DFT results

crystal, symmetry, system, functional, remark, result
NaNb3O8, No. 59, -, DFT-r2SCAN, -, bulk modulus 68 GPa
Zr4Ni3Ir, No. 25, -, DFT (LDA), -, formation energy -0.6 eV per atom
HfCoSi, No. 62, -, DFT-r2SCAN, -, shear modulus 106 GPa; Young's modulus 266 GPa
Y15MoO18(O2)7(001) slab, No. 8, -, DFT-r2SCAN, may be polar, surface energy 0.8 J/m²
Lu2Co3Al(10-11) slab, No. 166, -, DFT-r2SCAN, -, work function 2.9 eV
ZrP2S7, Fddd, -, r²SCAN+rVV10, -, bulk modulus 20 GPa
NiGeSb, No. 14, -, DFT-r2SCAN, -, shear modulus 55 GPa; Young's modulus 142 GPa
BaCu9Si4(001) slab, No. 140, -, DFT-r2SCAN, -, adsorption energy of whole H2 in r2SCAN -0.06 eV
TaW, Cmmm, (001) surface, r²SCAN+rVV10, -, surface energy 3.4 J/m²
ZnAl2Se4, I-4, -, derived from a search for surface states (r²SCAN), may differ on a face or cut of like energy, share of the crystal's semilocal gap that the face keeps 63 %
Ti15SnO32, P-4m2, -, r²SCANh, -, calculated band gap 3.5 eV
Ni2Se, P4/nmm, -, DFT-r2SCAN, -, formation energy 0.0 eV per atom
NbMoB, No. 63, -, DFT-r2SCAN, -, volume 13 Å³ per atom
GeNbTe6, C2/m, (100) surface, r²SCAN+D4, -, surface energy 0.1 J/m²
RbBiSiS4, No. 14, -, DD-r²SCANH with spin-orbit coupling, -, calculated band gap 2.8 eV
orthorhombic La2CoO4, Cmce, -, PBE0, -, magnetic moment 0.0 μB per atom
Ca2IrO4, P-62m, -, DFT-r2SCAN, the magnetic order is undecided, magnetic moment 0.0 μB per atom
Rh2ZnB(150) slab, No. 63, -, DFT-r2SCAN, -, work function 4.7 eV
Zn16CrHf7O32, No. 12, -, r²SCANh, -, volume 12 Å³ per atom
TaNi6Al, No. 194, -, DFT-r2SCAN, -, magnetic moment 0.0 μB per atom
stannite Cu2CdSiTe4, No. 121, -, "a learned potential, on slabs that it relaxed and DFT didn't", -, "mean surface energy of the equilibrium shape, from slabs that a learned potential relaxed and DFT didn't 0.52 J/m²; share of the equilibrium shape on its main form of face, from slabs that a learned potential relaxed and DFT didn't 33 %; flatness of the equilibrium shape, from slabs that a learned potential relaxed and DFT didn't 1.36; elongation of the equilibrium shape, from slabs that a learned potential relaxed and DFT didn't 1; sphericity of the equilibrium shape, from slabs that a learned potential relaxed and DFT didn't 0.938"
Rb8Ta6O19, No. 87, -, DFT-HSE06, -, calculated band gap 5.0 eV
Ti3Al7, C2/m, -, DFT-r2SCAN, -, formation energy -0.4 eV per atom
Ni3Si(112) slab, No. 139, no spin, DFT-r2SCAN, -, work function 5.0 eV
Na2PdS2, Cmc21, -, r²SCAN+rVV10, -, magnetic moment 0.0 μB per atom
CaCu2Al5, No. 71, -, DFT-r2SCAN, -, formation energy -0.3 eV per atom
Ba2Sr2As2O(001) slab, No. 139, -, DFT-r2SCAN, -, surface energy 0.4 J/m²
NbFeGe, No. 189, -, DFT-r2SCAN, -, energy of the cheapest swap of two unlike atoms 1.46 eV
SrCaSi3, No. 63, -, DFT-r2SCAN, -, density 3.05 g/cm³; energy above competing phases 25 meV/atom; cohesive energy 4.05 eV/atom; states at Fermi level 0.38 per eV per atom
Gd2AgSi3, No. 44, -, r²SCAN+rVV10, -, magnetic moment 0.0 μB per atom
Ti2N2F, No. 139, -, DFT-r2SCAN, -, magnetic moment 0.0 μB per atom
Ba2ZnSb2, No. 72, -, DFT-r2SCAN, -, magnetic moment 0.0 μB per atom